| formula | functional | remark | result |
|---|---|---|---|
| amorphous Nb0.78Ta0.15Ti0.07O2.47 | r2SCAN+rVV10 | a learned potential made the glass; this method failed its lab check; its conductivities tend to be low | thermal conductivity (Allen-Feldman, 100 K) 0.387 W m-1 K-1; thermal conductivity (Allen-Feldman, 150 K) 0.527 W m-1 K-1; thermal conductivity (Allen-Feldman, 200 K) 0.624 W m-1 K-1; thermal conductivity (Allen-Feldman, 250 K) 0.693 W m-1 K-1; thermal conductivity (Allen-Feldman, 400 K) 0.809 W m-1 K-1; thermal conductivity (Allen-Feldman, 500 K) 0.847 W m-1 K-1 |
| amorphous Hf90Lu10 oxynitride with 50% N | r2SCAN+rVV10 | a learned potential made the glass; this method failed its lab check; its conductivities tend to be low | thermal conductivity (Allen-Feldman, 100 K) 0.429 W m-1 K-1; thermal conductivity (Allen-Feldman, 150 K) 0.573 W m-1 K-1; thermal conductivity (Allen-Feldman, 200 K) 0.685 W m-1 K-1; thermal conductivity (Allen-Feldman, 250 K) 0.768 W m-1 K-1; thermal conductivity (Allen-Feldman, 400 K) 0.904 W m-1 K-1; thermal conductivity (Allen-Feldman, 500 K) 0.947 W m-1 K-1 |
| amorphous Zn0.55In0.16Sn0.15Si0.14O1.37 | r2SCAN+rVV10 | a learned potential made the glass; this method failed its lab check; its conductivities tend to be low | thermal conductivity (Allen-Feldman, 100 K) 0.420 W m-1 K-1; thermal conductivity (Allen-Feldman, 150 K) 0.541 W m-1 K-1; thermal conductivity (Allen-Feldman, 200 K) 0.621 W m-1 K-1; thermal conductivity (Allen-Feldman, 250 K) 0.676 W m-1 K-1; thermal conductivity (Allen-Feldman, 400 K) 0.759 W m-1 K-1; thermal conductivity (Allen-Feldman, 500 K) 0.784 W m-1 K-1 |
| amorphous Sn0.64Ga0.2Si0.16O1.9 | r2SCAN+rVV10 | a learned potential made the glass; this method failed its lab check; its conductivities tend to be low | thermal conductivity (Allen-Feldman, 600 K) 0.840 W m-1 K-1 |